formula & symmetry & case & method & result \\
\hline
RhPdAs (rhodium palladium arsenide) & No. 129 & (100) surface plane, 7.7 Å thin film & r²SCAN & E$_{vac}$ − E$_F$ 4.63 eV \\
BaZnO$_2$ (barium zinc oxide) & No. 63 & point defect V$_\text{Ba}^{0}$, pure-element reservoirs, 32-atom supercell & MACE-MPA-0 (machine-learned potential) & defect formation enthalpy ΔH$_f$ 5.96 eV \\
Ti$_2$Pd$_2$AlSb (titanium palladium aluminum antimonide) & No. 122 & - & r²SCAN & enthalpy of formation -0.67 eV atom⁻¹ \\
VPd3Cu2 & P4/mmm & - & r²SCAN & volume 13.5 Å³/atom \\